Crystal & System & Method & Remark & Result \\
\hline
F hopping along the Rh/TiN coincidence interface (Rh(111) ∥ TiN(111), N-terminated) & matched at 16:13 surface cells, rotated by 13.9°, TiN strained by -0.4% and -0.4% & r²SCAN & this method missed its lab check; an idealized interface; metastable, as the host can rebuild around the defect; some host atoms leave their sites in the lowest form & activation energy in the easiest direction minus the bulk value -0.72 eV; Q$_{gb}$,min − Q$_{bulk}$ + E$_{seg}$ -2.51 eV \\
Si hopping along the Al/TiN coincidence interface (Al(111) ∥ TiN(111), Ti-terminated) & matched at 13:12 surface cells, rotated by 16.1°, TiN strained by -1.7% and -1.7% & GGA-PBEsol & the same calculation in r2SCAN missed its lab check; an idealized interface; may depend on the cell's width & activation energy in the easiest direction minus the bulk value 0.17 eV; Q$_{gb}$,min − Q$_{bulk}$ + E$_{seg}$ -0.32 eV \\
Si self-diffusion along the Σ19 (331)[1-10] symmetric tilt grain boundary in diamond-cubic Si & charge 0 & GGA-PBEsol & not checked against measurements; not relaxed in its magnetic state; a filled level lies in the conduction band, so the defect's own charge may not be the cell's & activation energy in the easiest direction minus the bulk value -1.23 eV \\
Nb diffusion along the Σ7 (321)[-111] symmetric tilt grain boundary in bcc Mo & - & RPBE & the same calculation in r2SCAN missed its lab check; may depend on the cell's width & activation energy in the easiest direction minus the bulk value -1.04 eV; Q$_{gb}$,min − Q$_{bulk}$ + E$_{seg}$ -1.28 eV \\
La grain-boundary diffusion in fcc Rh along the Σ5 (210)[001] symmetric tilt boundary & - & r²SCAN & this method missed its lab check; may depend on the cell's width & activation energy in the easiest direction minus the bulk value 0.66 eV; Q$_{gb}$,min − Q$_{bulk}$ + E$_{seg}$ -2.73 eV \\
lateral Ru transport along the coincidence interface of the (111) face of Rh with the Si-terminated (111) face of 3C-SiC & matched at 4:3 surface cells, rotated by 30°, SiC strained by 0.7% and 0.7% & r²SCAN & this method missed its lab check; an idealized interface; not relaxed in its magnetic state & activation energy in the easiest direction minus the bulk value -0.43 eV; Q$_{gb}$,min − Q$_{bulk}$ + E$_{seg}$ -0.43 eV \\